First-principles data

Q: What does DFT-r2SCAN give for an H atom (of a hydroxyl; nearest O at 0.973 and 1.99 Å; its O has Ga at 1.85 Å (which has 4 O), In at 2.25 Å (4 O)) at interstitial H (charge -1; as a hydroxyl; nearest metals Ga at 2.5 Å, Ga at 2.6 Å, In at 2.7 Å, In at 3.2 Å and Ga at 3.2 Å) in amorphous InGaO_x (In/Ga = 1/2) (remark: such values missed their lab check, which had only other elements; a learned potential made the glass; metals trap two of the electrons, and in HSE06 such forms are almost never as stable as charge +1)?
A: The ²H NMR quadrupolar coupling parameter C_Q is 0.272 MHz and the asymmetry η_Q of the quadrupole coupling tensor is 0.05.

Q: What does HSE06 on r2SCAN geometries give for an H atom (neighbours Ga at 1.60 Å (which has 4 O); nearest O at 2.52 and 2.60 Å) at interstitial H (charge -1; as H on metal; nearest metals Ga at 1.6 Å, Ga at 2.3 Å, Ga at 3.0 Å, Ga at 3.1 Å and Ga at 3.2 Å) in amorphous Ga2O3 (a-Ga2O3) (remark: such values missed their lab check, which had only other elements; a learned potential made the glass; usually not the lowest form at this charge)?
A: The ²H NMR quadrupolar coupling parameter C_Q is 0.073 MHz and the asymmetry η_Q of the quadrupole coupling tensor is 0.09.